DFT results

Within r2SCAN+rVV10, monoclinic Tl₃UNp₂S₆ (space group C2/m, #12) is found to have a magnetisation μ0M of 0.39 T.
Cs6TaP4 (space group P63mc) was studied in r2SCAN+rVV10, where its magnetisation μ0M equals 0.024 T and its spin polarization P at the Fermi energy equals -78 %.
Within r2SCAN, rhombohedral Ti₂V₂Mo₃ (space group R3̄m, #166) is found to have a magnetisation μ0M of 0.34 T and a spin polarization P at the Fermi energy of -41 %.
rhombohedral PaHSeCl (space group R3m, #160) was studied in r2SCAN+rVV10, where its magnetisation μ0M equals 0.14 T and its spin polarization P at the Fermi energy equals 100 %.
monoclinic VSbO₂ (space group C2/m, #12) was studied in r2SCAN+U, where its magnetisation μ0M equals 0.45 T and its spin polarization P at the Fermi energy equals 64 %.
Within r2SCAN+U+rVV10, Rb2VBr2Cl4 (space group I4/mmm) is found to have a magnetisation μ0M of 0.047 T.
Within r2SCAN, Ba3LaIr2O9 (space group C2/c) is found to have a magnetisation μ0M of 0.049 T and a spin polarization P at the Fermi energy of -69 %.
tetragonal NiPd₃ (space group P4/mmm, #123) was studied in r2SCAN, where its magnetisation μ0M equals 0.40 T and its spin polarization P at the Fermi energy equals -61 %.
Within r2SCAN, tetragonal LaCo₉Si₄ (space group I4/mcm, #140) is found to have a magnetisation μ0M of 0.68 T and a spin polarization P at the Fermi energy of 45 %.
monoclinic Y₄CuBi (space group P2₁/m, #11) was studied in r2SCAN, where its magnetisation μ0M equals 0.12 T and its spin polarization P at the Fermi energy equals 17 %.
Within r2SCAN+U+rVV10, C4H16Cl2CuN4O8 (space group P-1) is found to have a magnetisation μ0M of 0.038 T.
triclinic MgAl₂VO₆ (space group P1, #1) was studied in r2SCAN+U, where its magnetisation μ0M equals 0.13 T.
Within r2SCAN, cubic Ba₁₂Pd₆Bi (space group Im3̄, #204) is found to have a magnetisation μ0M of 0.015 T and a spin polarization P at the Fermi energy of 3 %.
Within r2SCAN+rVV10, SrIrCl6 (space group C2/m) is found to have a magnetisation μ0M of 0.059 T and a spin polarization P at the Fermi energy of -100 %.
monoclinic Tl₂Co₃RuF₁₂ (space group C2/m, #12) was studied in r2SCAN+U, where its magnetisation μ0M equals 0.040 T.
Within r2SCAN, cubic NbCo₄Ir (space group F4̄3m, #216) is found to have a magnetisation μ0M of 1.18 T and a spin polarization P at the Fermi energy of -55 %.